Computed values

| formula | space group | system | functional | remark | result |
|---|---|---|---|---|---|
| monoclinic HfO<sub>2</sub> | No. 14 | selenium incorporated on the oxygen sublattice, 3-fold Hf-coordinated O site, mean distance 2.08 Å, total magnetic moment 0 μB for q = 0 and 1 μB for q = -1 | r2SCAN + one-dimensional multiphonon theory with HSE06 coupling | one charge would lose its carrier to a band; from an extrapolated curve; near or past the s-wave limit, so it only shows fast capture; such values missed their lab check badly, and real capture can be far faster | direct MPE electron capture cross section at 300 K (initial charge 0) 3.4e-17 cm² |
| 4H-SiC | No. 186 | cadmium incorporated on the silicon sublattice, at a hexagonal (h) Si lattice site, total spin moment 3 μB in the +1 charge state and 2 μB in the 0 charge state | r2SCAN + one-dimensional multiphonon theory with HSE06 coupling | other routes probably dominate; depends on where the coupling is taken; such values missed their lab check badly, and real capture can be far faster | hole trapping cross-section at 300 K, direct multiphonon mechanism, trap charge 0 before capture 1.5e-17 cm² |